Computed values

compound  functional  remark  reaction entropy at 298 K and 1 bar [J/(mol K)]  zero-point contribution to the reaction enthalpy [kJ/mol]
the gas-phase protolysis Ru(C2H5)Cp(CO)2 + PH3 → Ru(PH2)Cp(CO)2 + C2H6  ωB97X-D3(BJ)  -  6.8  8.6
gas-phase oxidative addition Ru(CH3)Cp(CO) + H2O → RuH(CH3)Cp(OH)(CO)  ωB97X-D3(BJ)  the path may end in a higher isomer of the product  -160.1  8.9